First-principles data

We ran WC on ZrHf$_{2}$C$_{3}$ (P-3m1, No. 164) and found that its DOS within ~0.2 eV of E$_{F}$ is 0.144 states/eV per atom. When ReSnTe$_{4}$ (P-6m2, No. 187) is calculated with rev-vdW-DF2, the DOS within ~0.2 eV of E$_{F}$ is 0.681 states/eV per atom. We ran GGA-PBE on Pb$_{3}$Sn$_{2}$Si$_{3}$ (Pm, No. 6) (-2.4% isotropic strain within the (001) plane) and found that its DOS within ~0.2 eV of E$_{F}$ is 0.422 states/eV per atom and its average of the two in-plane principal stresses (tension taken as positive) is -1.241 GPa. When Ge$_{2}$Ga$_{2}$Te$_{5}$ (P-3m1, No. 164) (+3% isotropic strain within the (0001) plane) is calculated with LDA (remark: doubtful), the DOS within ~0.2 eV of E$_{F}$ is 0.413 states/eV per atom. We ran LDA on GeSb$_{2}$S$_{4}$ (R-3m, No. 166) (-0.5% isotropic strain within the (0001) plane) and found that its DOS within ~0.2 eV of E$_{F}$ is 0.371 states/eV per atom, its energy relative to the unstrained structure is 0.410 meV per atom and its average of the two in-plane principal stresses (tension taken as positive) is -0.666 GPa. We ran GGA-PBE on HgAsSe$_{2}$ (R-3m, No. 166) (at the lattice parameters of HgSbSe$_{2}$) and found that its DOS within ~0.2 eV of E$_{F}$ is 0.544 states/eV per atom and its mean Fermi velocity ⟨v$_{F}$⟩ is 6.238 10⁵ m/s. We ran rSCAN on MnAs (P6$_{3}$/mmc, No. 194) (at the lattice parameters of MnSb) and found that its DOS within ~0.2 eV of E$_{F}$ is 0.314 states/eV per atom, its mean Fermi velocity ⟨v$_{F}$⟩ is 6.225 10⁵ m/s, its degree of spin polarisation around E$_{F}$ is 52.50 % and its maximum atom-resolved spin moment is 4.152 μ_B. In the lab, unstrained MnAs (NiAs type, P63/mmc) shows an ordered moment of 2.7 μB (powder, for Mn, 293 K, magnetic form factor extrapolated to zero scattering vector, neutron diffraction). When LiAuAsCl (Pmmn) is calculated with GGA-PBEsol (remark: doubtful: the k-mesh, or the interpolation on it, may be too coarse), the DOS within ~0.2 eV of E$_{F}$ is 0.164 states/eV per atom. We ran GGA-PBEsol on MgGd2Ge2 (P4/mbm) (+1% biaxial strain in the (100) plane, other dimensions held) and found that its DOS within ~0.2 eV of E$_{F}$ is 0.345 states/eV per atom, its degree of spin polarisation around E$_{F}$ is -5.43 %, its maximum atom-resolved spin moment is 6.821 μ_B, its energy relative to the unstrained structure is 2.177 meV per atom and its average of the two in-plane principal stresses (tension taken as positive) is 1.718 GPa. We ran GGA-PBEsol on Cu$_{5}$AgPt$_{2}$ (Cmmm, No. 65) (-0.75% isotropic strain within the (010) plane) (remark: doubtful) and found that its DOS within ~0.2 eV of E$_{F}$ is 0.380 states/eV per atom. We ran GGA-PBEsol on Ta$_{2}$NbV$_{2}$C$_{5}$ (Immm, No. 71) and found that its DOS within ~0.2 eV of E$_{F}$ is 0.460 states/eV per atom. We ran GGA-PBEsol on Ir$_{3}$CeB$_{2}$ (P6/mmm, No. 191) (remark: doubtful) and found that its DOS within ~0.2 eV of E$_{F}$ is 0.747 states/eV per atom. We ran GGA-PBE on ordered HgS$_{0.2}$Te$_{0.8}$ (I4/mmm, No. 139) and found that its DOS within ~0.2 eV of E$_{F}$ is 0.593 states/eV per atom. We ran r²SCAN on InGe (I-4m2, No. 119) and found that its DOS within ~0.2 eV of E$_{F}$ is 0.464 states/eV per atom. When ordered CoNiSi$_{0.5}$Ge$_{1.5}$ (Pm, No. 6) (-1% axial strain in the [010] direction) is calculated with GGA-PBEsol, the DOS within ~0.2 eV of E$_{F}$ is 0.390 states/eV per atom, the energy relative to the unstrained structure is 0.169 meV per atom and the uniaxial stress σ (positive in tension) is -0.476 GPa. We ran GGA-PBEsol on ZrSi2-type HfGe$_{2}$ (+3% shear deformation between [010] and [001]) and found that its DOS within ~0.2 eV of E$_{F}$ is 0.256 states/eV per atom, its energy relative to the unstrained structure is 3.538 meV per atom and its shear stress is 2.242 GPa.